DFT results

CuO<sub>5</sub>OsRa [C2/c], 189Os Mössbauer spectrum; DFT-r2SCAN; quadrupole coupling (Os) -7.53 mm/s; field gradient Vzz (Os) -10.6 ×10²¹ V/m²; field gradient's asymmetry (Os) 0.66
Os<sub>3</sub>Th<sub>7</sub> [P6<sub>3</sub>mc], 189Os Mössbauer spectrum; DFT-r2SCAN; quadrupole coupling (Os) 15.98 mm/s; field gradient Vzz (Os) 22.4 ×10²¹ V/m²; field gradient's asymmetry (Os) 0.90